First-principles data

Hf2CrAuC (P4/mmm), under 4 GPa pressure
functional: HSE06
volume per atom: 15 Å^3/atom

Al4PAs2Sb (R3m)
functional: r²SCAN
volume per atom: 24 Å^3/atom